Compound  System  Method  Remark  Result
SiH$_{2}$I$_{2}$ on the Si/Ti-terminated C54 TiSi$_{2}$(131) surface (a < b < c setting)  -  rev-vdW-DF2  an adsorbate has partly split; some starts fell apart, so it may be short-lived  d(I_ads–Ti_surf), shortest 2.80 Å; nearest-neighbour distance from adsorbate Si to surface Si 2.43 Å; d(Si_ads–Ti_surf), shortest 2.70 Å; d(H_ads–Ti_surf), shortest 2.01 Å; maximum I-Si bond length within the adsorbate 3.01 Å; maximum Si-H bond length within the adsorbate 1.59 Å
SiI$_{4}$ on the bare TiN(100) surface  molecular adsorbate, areal density 0.86 nm⁻²  r2SCAN+rVV10  partly dissociated, with a bond stretched by over 18%; at best metastable, as a reacted form is lower in r2SCAN+rVV10  length of the shortest adsorbate-to-surface I-Ti bond 2.85 Å; length of the shortest adsorbate-to-surface Si-Ti bond 2.68 Å; largest change in I-Si bond length on adsorption 0.480 Å